First-principles data

As6 Ga1 In5 Te6 Zn6 [Pmm2], (110) facet
functional: r2SCAN+rVV10
surface formation energy: 0.9 J m-2

SrCuScS3 [Cmcm], neutral S vacancy
functional: r²SCAN
net magnetic moment of the vacancy supercell relative to the pristine supercell: 0.00 μ_B